Computed values

Calculations on MnReAl in No. 107 with SOGGA yield an atomic volume of 13 Å^3/atom. Calculations on HfZr4PtS12 in No. 12 with PET-OMat-S+D3(BJ) (machine-learned potential) yield an atomic volume of 21 Å^3/atom. Calculations on ScTa2Ru in No. 71 with DFT (PBEsol) yield an atomic volume of 17 Å^3/atom. Calculations on ordered Cs1.5K0.5In3 in No. 119 with DFT (PBEsol) yield an atomic volume of 38 Å^3/atom. With DFT (PBEsol), we obtain for Sc6Ir5 in No. 71 an atomic volume of 17 Å^3/atom. Calculations on K2TeBr4 in I4/mmm with TM yield an atomic volume of 34 Å^3/atom. Calculations on La3Ni2N3P2 in I4/mmm with SevenNet-0 (machine-learned potential) yield an atomic volume of 15 Å^3/atom. Calculations on ScZrTaO6 in No. 102 with hybrid DFT (HSE06) yield an atomic volume of 12 Å^3/atom.